Computed values

[r²SCAN+D3(BJ)-ATM+SOC] ZrTi3N2 [Amm2, #38]: electronic density of states near the Fermi level (within about 0.4 eV) = 0.484 states/eV per atom
[r²SCAN+D3(BJ)-ATM] TaW5Mo2 [Pbam, #55], neutral vacant tantalum site, calculated in a cell of 32 atoms: electronic density of states near the Fermi level (within about 0.4 eV) = 0.539 states/eV per atom